DFT results

r2SCAN+rVV10 with HSE06 band edges gives a film of orthorhombic La3TaO7(110) on hexagonal CaIn2P2(0001) a barrier height for holes going from La3TaO7 to CaIn2P2 of -2.12 eV and a barrier height for electrons going from CaIn2P2 to La3TaO7 of 1.67 eV.

r2SCAN+rVV10 with dielectric-dependent hybrid r2SCAN band edges predicts that a film of cubic Ge(110) on tetragonal ZnSiAs2(110) (remark: not checked against measurements) has a barrier height for holes going from Ge to ZnSiAs2 of 0.85 eV and a barrier height for electrons going from ZnSiAs2 to Ge of -0.31 eV.

r2SCAN+rVV10 with HSE06 band edges gives a film of cubic C(110) on monoclinic Zn3Mo2O9(001) a barrier height for holes going from C to Zn3Mo2O9 of 0.48 eV and a barrier height for electrons going from Zn3Mo2O9 to C of 1.38 eV.

r2SCAN+rVV10 with HSE06 band edges gives a film of orthorhombic GeS(100) on hexagonal Al5C3N(0001) a barrier height for holes going from GeS to Al5C3N of -0.16 eV and a barrier height for electrons going from Al5C3N to GeS of -0.77 eV.

r2SCAN+rVV10 gives F-43m GaP(110) on Fd-3m Ge(110), fit 3 (remark: this method missed its lab check) a barrier height for holes going from GaP to Ge of -1.01 eV and a barrier height for electrons going from Ge to GaP of 0.40 eV. As measured, the interface of Ge with GaP has a valence band offset of 0.8 eV (Ge's edge is the higher, (110) face, amorphous Ge on GaP(110), photoemission) and a conduction band offset of 0.77 eV (in size, (110) face, amorphous Ge on GaP(110), photoemission).

r2SCAN+rVV10 with HSE06 band edges gives a film of B3 AlSb(110) on TiO2(110) [P42/mnm] a barrier height for holes going from AlSb to TiO2 of 2.53 eV and a barrier height for electrons going from TiO2 to AlSb of 0.71 eV.

r2SCAN+rVV10 with dielectric-dependent hybrid r2SCAN band edges gives a film of tetragonal AlGaAs2(001) [zincblende (100)] on cubic ZnSe(100), lattice match 2 (remark: not checked against measurements) a barrier height for holes going from AlGaAs2 to ZnSe of 0.59 eV and a barrier height for electrons going from ZnSe to AlGaAs2 of -0.31 eV.

r2SCAN+rVV10 with HSE06 band edges predicts that a film of tetragonal GeO2(110) on rhombohedral MoS2(0001) has a barrier height for holes going from GeO2 to MoS2 of -3.74 eV and a barrier height for electrons going from MoS2 to GeO2 of -1.40 eV.

r2SCAN+rVV10 with dielectric-dependent hybrid r2SCAN band edges predicts that a film of cubic InAs(100) on tetragonal AlInAs2(001) [zincblende (100)], lattice match 4 (remark: not checked against measurements) has a barrier height for holes going from InAs to AlInAs2 of 0.24 eV and a barrier height for electrons going from AlInAs2 to InAs of -1.06 eV.

r2SCAN+rVV10 with HSE06 band edges gives F-43m CuI(110) on P-4m2 InGaAs2(100) [zincblende (110)], fit 3 (remark: this method missed its lab check) a barrier height for holes going from CuI to InGaAs2 of 0.27 eV and a barrier height for electrons going from InGaAs2 to CuI of 2.26 eV.

r2SCAN+rVV10 gives a film of tetragonal ZnGeAs2(110) on tetragonal Ga2AsP(100) [zincblende (110)] (remark: not checked against measurements) a barrier height for holes going from ZnGeAs2 to Ga2AsP of 0.26 eV and a barrier height for electrons going from Ga2AsP to ZnGeAs2 of -0.54 eV.

r2SCAN+rVV10 with HSE06 band edges predicts that a film of tetragonal ScPO4(110) on cubic CsH(100) has a barrier height for holes going from ScPO4 to CsH of -3.25 eV and a barrier height for electrons going from CsH to ScPO4 of 0.24 eV.

r2SCAN+rVV10 with HSE06 band edges predicts that a film of tetragonal InGaSb2(100) [zincblende (110)] on tetragonal CdZnTe2(112) [zincblende (110)], lattice match 4 (remark: not checked against measurements) has a barrier height for holes going from InGaSb2 to CdZnTe2 of 0.78 eV and a barrier height for electrons going from CdZnTe2 to InGaSb2 of -0.64 eV.

r2SCAN+rVV10 with HSE06 band edges predicts that a film of ε-GaSe(0001) on trigonal ZrS2(0001) has a barrier height for holes going from GaSe to ZrS2 of 1.38 eV and a barrier height for electrons going from ZrS2 to GaSe of 1.49 eV.

r2SCAN+rVV10 with HSE06 band edges gives P-3m1 CaCd2Sb2(0001) on Fm-3m Cs2TeBr6(111) a barrier height for holes going from CaCd2Sb2 to Cs2TeBr6 of 2.44 eV and a barrier height for electrons going from Cs2TeBr6 to CaCd2Sb2 of 0.58 eV.

r2SCAN+rVV10 with HSE06 band edges gives a film of tetragonal Sr4P2O(001) on cubic MgTe2(100) a barrier height for holes going from Sr4P2O to MgTe2 of 0.39 eV and a barrier height for electrons going from MgTe2 to Sr4P2O of 0.55 eV.

r2SCAN+rVV10 with HSE06 band edges predicts that a film of B1 MgO(100) on 3R-CuCrO2(1-102) has a barrier height for holes going from MgO to CuCrO2 of -1.94 eV and a barrier height for electrons going from CuCrO2 to MgO of 1.49 eV.

r2SCAN+rVV10 gives a film of cubic InP(110) on tetragonal InGaP2(112) [zincblende (110)], lattice match 2 (remark: not checked against measurements) a barrier height for holes going from InP to InGaP2 of 0.02 eV and a barrier height for electrons going from InGaP2 to InP of -0.31 eV.

r2SCAN+rVV10 with HSE06 band edges gives a film of grossite CaAl4O7(110) on rhombohedral NaYS2(0001) a barrier height for holes going from CaAl4O7 to NaYS2 of -1.03 eV and a barrier height for electrons going from NaYS2 to CaAl4O7 of 1.67 eV.

r2SCAN+rVV10 with HSE06 band edges gives a film of trigonal BaMg2P2(0001) on B3 AlSb(111)B a barrier height for holes going from BaMg2P2 to AlSb of -0.06 eV and a barrier height for electrons going from AlSb to BaMg2P2 of 0.14 eV.

r2SCAN+rVV10 with HSE06 band edges predicts that Cmcm InBr(010) on P-421m BaS3(001) has a barrier height for holes going from InBr to BaS3 of 1.95 eV and a barrier height for electrons going from BaS3 to InBr of 0.80 eV.

r2SCAN+rVV10 with HSE06 band edges predicts that a film of tetragonal BaSe3(001) on cubic In2O3(100) has a barrier height for holes going from BaSe3 to In2O3 of 1.58 eV and a barrier height for electrons going from In2O3 to BaSe3 of 0.83 eV.

r2SCAN+rVV10 with HSE06 band edges predicts that a film of tetragonal Sr3Ti2O7(001) on B1 MgO(100) has a barrier height for holes going from Sr3Ti2O7 to MgO of 0.86 eV and a barrier height for electrons going from MgO to Sr3Ti2O7 of -2.38 eV.

r2SCAN+rVV10 with HSE06 band edges gives a film of orthorhombic perovskite NdGaO3(001) on cubic MgS(100) (remark: 4f levels left out) a barrier height for holes going from NdGaO3 to MgS of -2.04 eV and a barrier height for electrons going from MgS to NdGaO3 of -0.20 eV.

r2SCAN+rVV10 with HSE06 band edges gives a film of hexagonal BaAgSb(10-10) on monoclinic NiWO4(010) a barrier height for holes going from BaAgSb to NiWO4 of 3.45 eV and a barrier height for electrons going from NiWO4 to BaAgSb of -0.09 eV.

r2SCAN+rVV10 with HSE06 band edges gives a film of cubic Ba2MgWO6(110) on cubic KBr(110) a barrier height for holes going from Ba2MgWO6 to KBr of 0.32 eV and a barrier height for electrons going from KBr to Ba2MgWO6 of -0.91 eV.

r2SCAN+rVV10 with HSE06 band edges predicts that a film of chalcopyrite CuInTe2(110) on tetragonal CuGaTe2(110) has a barrier height for holes going from CuInTe2 to CuGaTe2 of -0.03 eV.

HSE06 predicts that a film of cubic GaSb(110) on cubic InAs(110), lattice match 2 (remark: this method missed its lab check) has a barrier height for holes going from GaSb to InAs of 0.62 eV and a barrier height for electrons going from InAs to GaSb of 0.98 eV. As measured, the interface of GaSb with InAs has a valence band offset of 0.51 eV (GaSb's edge is the higher, (100) face, derived from measured 0.150 eV band overlap, superlattice optical absorption) and a conduction band offset of 0.88 eV (in size).

r2SCAN+rVV10 with dielectric-dependent hybrid r2SCAN band edges gives a film of tetragonal AlGaAs2(100) [zincblende (110)] on tetragonal AlInP2(112) [zincblende (110)], lattice match 3 (remark: not checked against measurements) a barrier height for holes going from AlGaAs2 to AlInP2 of 0.43 eV and a barrier height for electrons going from AlInP2 to AlGaAs2 of -0.08 eV.

r2SCAN+rVV10 with HSE06 band edges gives a film of rhombohedral Sb2TeSe2(0001) on tetragonal SrMoO4(101) a barrier height for holes going from Sb2TeSe2 to SrMoO4 of 2.05 eV and a barrier height for electrons going from SrMoO4 to Sb2TeSe2 of -2.63 eV.

r2SCAN+rVV10 with HSE06 band edges gives P63mc CdS(10-10) on I41/amd HfSiO4(100) a barrier height for holes going from CdS to HfSiO4 of 3.05 eV and a barrier height for electrons going from HfSiO4 to CdS of -2.05 eV.

r2SCAN+rVV10 with HSE06 band edges gives a film of rhombohedral MgPdF6(01-12) on cubic BAs(110) a barrier height for holes going from MgPdF6 to BAs of -2.71 eV and a barrier height for electrons going from BAs to MgPdF6 of -0.23 eV.